Computed values

Calculations on a surface Zn atom (bonded to 3 O, and to F of the adsorbate; 1.6 Å below the adsorbate-free surface's top heavy atom) beside reacted NF3 (split into NO (with O from the slab, on O), F (on In and Zn) and 2 × F (on Ga)) on clean amorphous InGaZnO₄ surface (θ = 0.86 nm⁻²) with r2SCAN ΔSCF on r2SCAN+rVV10 geometries (remark: its lab check passed, but had no case like this; one small patch, and a learned potential made the glass; its calibration, in a metal, may not carry over; other products may be lower) yield a Zn 2p3/2 binding energy (referenced to the vacuum level of the adsorbate-free surface, calibrated to one measured line) of 1028.11 eV.